Computed values

Q: What does a mean-field microkinetic model on optB88-vdW//rev-vdW-DF2 (worse than guessing on published processes) give for thermal ALD of HfN on Hf/N-terminated HfN(100) from HfI4, then N2H4 (doses: 10 Pa for 2 s then 100 Pa for 10 s, with 5 s purges) (remark: this model missed its lab check; the model lacks some of a nitride's states, so a lack of growth may be false; saturation is unsure, as dense layers rebuild the surface; no growth of HfN; that may be false, as this functional puts deposition too far uphill)?
A: The net areal density of Hf atoms added per cycle at 100 °C is 0.00 atoms/nm², the net areal density of N atoms added per cycle at 100 °C is 0.00 atoms/nm², the net areal density of Hf atoms added per cycle at 200 °C is 0.00 atoms/nm², the net areal density of N atoms added per cycle at 200 °C is 0.00 atoms/nm², the net areal density of Hf atoms added per cycle at 300 °C is 0.0061 atoms/nm² and the net areal density of N atoms added per cycle at 300 °C is 0.0081 atoms/nm².

Q: What does a mean-field microkinetic model on RPBE//rev-vdW-DF2 (worse than guessing on published processes) give for thermal ALD HfSi (substrate: HfSi(210) with b < c < a, termination: Si, pulse order: HfCl₄, SiH₃CH₃) (doses: 10 Pa for 2 s then 100 Pa for 10 s, with 5 s purges) (remark: this model missed its lab check; saturation is unsure, as dense layers rebuild the surface; no growth of HfSi; that may be false, as this functional puts deposition too far uphill)?
A: The net areal density of Hf atoms added per cycle at 100 °C is 0.00 atoms/nm², the net areal density of Si atoms added per cycle at 100 °C is 0.00 atoms/nm², the net areal density of Hf atoms added per cycle at 200 °C is 0.00 atoms/nm², the net areal density of Si atoms added per cycle at 200 °C is 0.00 atoms/nm², the net areal density of Hf atoms added per cycle at 300 °C is 0.00 atoms/nm² and the net areal density of Si atoms added per cycle at 300 °C is 0.00 atoms/nm².